Calculations on Ni2 Pd3 Pt3 [No. 71] with DFT-r2SCAN yield a magnetisation of 0.41 T and a spin polarisation at Fermi level of -45 %.
With r2SCAN+rVV10, we obtain for Pt1 Se6 Ta2 [No. 12] a states at the Fermi level of 0.15 per eV per atom.
Calculations on Cs2 Mo1 O2 S2 [No. 15] with r2SCAN+rVV10 yield a mean Bader basin volume (Cs) of 36.1 Å³, a mean Bader basin volume (Mo) of 12.8 Å³, a mean Bader basin volume (O) of 18.0 Å³ and a mean Bader basin volume (S) of 35.8 Å³.
With r2SCAN+rVV10, we obtain for RbSrZnCl5 [C2/c] a calculated band gap of 5.29 eV.
Calculations on Mg1 Ni1 O4 Si1 [No. 62] with r2SCAN+U yield an elastic constant (C11) of 212 GPa, an elastic constant (C12) of 83.0 GPa, an elastic constant (C13) of 88.0 GPa, an elastic constant (C22) of 240 GPa, an elastic constant (C23) of 94.7 GPa and an elastic constant (C33) of 328 GPa.
Calculations on Li2 Np1 O6 Pd1 [No. 146] with DFT-r2SCAN yield a net moment of 0.10 μB/atom.
Calculations on Sc3O3(AsO4) [R3m] with DFT-r2SCAN yield a mean electron mass of 2.10 m_e.
Calculations on Cu1 Mn1 Pd14 [No. 123] with DFT-r2SCAN yield a bulk modulus of 177 GPa.